DFT (r2SCAN) run on MoMn2Ni9 (P4/mmm) finished: electric field gradient Vzz at Mo = 2.33 ×10²¹ V/m², ηQ(Mo) = 0.00, abs(CQ) for Mo = 1.24 MHz, maximum molybdenum nuclear quadrupole resonance (NQR) frequency = 0.372 MHz, electric field gradient Vzz at Mn = 0.13 ×10²¹ V/m², ηQ(Mn) = 0.00
DFT (r2SCAN) run on Sr2CuAl2 (Immm) finished: electric field gradient Vzz at Sr = 3.82 ×10²¹ V/m², ηQ(Sr) = 0.83, abs(CQ) for Sr = 28.1 MHz, maximum strontium nuclear quadrupole resonance (NQR) frequency = 4.42 MHz, electric field gradient Vzz at Cu = 2.08 ×10²¹ V/m², ηQ(Cu) = 0.81
DFT (r2SCAN) run on Sr6Rh2Pd (P-31m) finished: electric field gradient Vzz at Pd = 0.08 ×10²¹ V/m², ηQ(Pd) = 0.00, abs(CQ) for Pd = 1.25 MHz, maximum palladium nuclear quadrupole resonance (NQR) frequency = 0.376 MHz
DFT (r2SCAN) run on CuTaVS4 (Imma) finished: electric field gradient Vzz at Cu = -1.54 ×10²¹ V/m², ηQ(Cu) = 0.86, abs(CQ) for Cu = 8.20 MHz, maximum copper nuclear quadrupole resonance (NQR) frequency = 4.57 MHz, electric field gradient Vzz at Ta = 11.8 ×10²¹ V/m², ηQ(Ta) = 0.25
r2SCAN+rVV10 run on CsCuCrTeSe2 (P21/m) finished: electric field gradient Vzz at Cs = -9.83 ×10²¹ V/m², ηQ(Cs) = 0.66, abs(CQ) for Cs = 0.815 MHz, maximum cesium nuclear quadrupole resonance (NQR) frequency = 0.167 MHz, electric field gradient Vzz at Cu = -3.87 ×10²¹ V/m², ηQ(Cu) = 0.36
DFT (r2SCAN) run on V6GaSb (Pm-3) finished: electric field gradient Vzz at V = -1.88 ×10²¹ V/m², ηQ(V) = 0.54, abs(CQ) for V = 2.37 MHz, maximum vanadium nuclear quadrupole resonance (NQR) frequency = 0.493 MHz, electric field gradient Vzz at Ga = -0.21 ×10²¹ V/m², ηQ(Ga) = 0.29
DFT (r2SCAN) run on NaZnGaF6 (P-31c) finished: electric field gradient Vzz at F = -7.64 ×10²¹ V/m², ηQ(F) = 0.88
DFT (r2SCAN) run on LiBa2AgO4 (P4/mmm) finished: electric field gradient Vzz at Ba = -14.8 ×10²¹ V/m², ηQ(Ba) = 0.33, abs(CQ) for Ba = 84.4 MHz, maximum barium nuclear quadrupole resonance (NQR) frequency = 42.9 MHz, electric field gradient Vzz at O = 14.7 ×10²¹ V/m², ηQ(O) = 0.33
DFT (r2SCAN) run on ZrNiIr2 (P4/mmm) finished: electric field gradient Vzz at Zr = -2.88 ×10²¹ V/m², ηQ(Zr) = 0.00, abs(CQ) for Zr = 12.2 MHz, maximum zirconium nuclear quadrupole resonance (NQR) frequency = 3.67 MHz, electric field gradient Vzz at Ni = 1.57 ×10²¹ V/m², ηQ(Ni) = 0.00
r2SCAN+rVV10 run on Ag2In2TeS3 (C2) finished: electric field gradient Vzz at Ag = 4.42 ×10²¹ V/m², ηQ(Ag) = 0.54, electric field gradient Vzz at In = 1.17 ×10²¹ V/m², ηQ(In) = 0.45, abs(CQ) for In = 21.8 MHz, maximum indium nuclear quadrupole resonance (NQR) frequency = 3.58 MHz
DFT (r2SCAN) run on Sc2Pt4AlSi (Amm2) finished: electric field gradient Vzz at Al = -1.45 ×10²¹ V/m², ηQ(Al) = 0.38, abs(CQ) for Al = 5.14 MHz, maximum aluminum nuclear quadrupole resonance (NQR) frequency = 1.50 MHz, electric field gradient Vzz at Si = 1.69 ×10²¹ V/m², ηQ(Si) = 0.60
DFT (r2SCAN) run on AcAlH6 (R-3m) finished: electric field gradient Vzz at H = 0.68 ×10²¹ V/m², ηQ(H) = 0.66, abs(CQ) for H = 0.047 MHz, maximum hydrogen nuclear quadrupole resonance (NQR) frequency = 0.043 MHz
DFT (r2SCAN) run on Ti4Au3Al2 (C2/m) finished: electric field gradient Vzz at Al = 1.73 ×10²¹ V/m², ηQ(Al) = 0.39, abs(CQ) for Al = 6.13 MHz, maximum aluminum nuclear quadrupole resonance (NQR) frequency = 1.79 MHz
DFT (r2SCAN) run on Ag2Zr(PO4)2 (P-3) finished: electric field gradient Vzz at P = -2.79 ×10²¹ V/m², ηQ(P) = 0.00
r2SCAN+rVV10 run on C32H28N6NiO4 (P-1) finished: electric field gradient Vzz at Ni = -9.78 ×10²¹ V/m², ηQ(Ni) = 0.32, abs(CQ) for Ni = 38.3 MHz, maximum nickel nuclear quadrupole resonance (NQR) frequency = 19.5 MHz
DFT (r2SCAN) run on MgSn (C2/m) finished: electric field gradient Vzz at Mg = -0.36 ×10²¹ V/m², ηQ(Mg) = 0.88, abs(CQ) for Mg = 1.72 MHz, maximum magnesium nuclear quadrupole resonance (NQR) frequency = 0.466 MHz, electric field gradient Vzz at Sn = -13.5 ×10²¹ V/m², ηQ(Sn) = 0.50